DFT results

NaPbIn2I6 in R3 by r2SCAN+rVV10 → resistivity–mean free path product along the worst axis 156 ×10⁻¹⁶ Ω m²
La2RhIr4Ge3 in P-4m2 by r2SCAN → resistivity–mean free path product along the worst axis 48.5 ×10⁻¹⁶ Ω m²
Ti6RuBi2 in P-62m by r2SCAN → resistivity–mean free path product along the worst axis 52.9 ×10⁻¹⁶ Ω m²
ZrNiPdAl in P6_3mc by r2SCAN → resistivity–mean free path product along the worst axis 14.3 ×10⁻¹⁶ Ω m²
Ca3N in P6_3/mcm by r2SCAN+rVV10 → resistivity–mean free path product along the worst axis 32.3 ×10⁻¹⁶ Ω m²
La3Au8Al3 in C2/m by r2SCAN → resistivity–mean free path product along the worst axis 32.1 ×10⁻¹⁶ Ω m²
Sc4RhIn3 in P4/mmm by r2SCAN → resistivity–mean free path product along the worst axis 27.2 ×10⁻¹⁶ Ω m²
Zr4AlC2 in Cmcm by r2SCAN → resistivity–mean free path product along the worst axis 29.4 ×10⁻¹⁶ Ω m²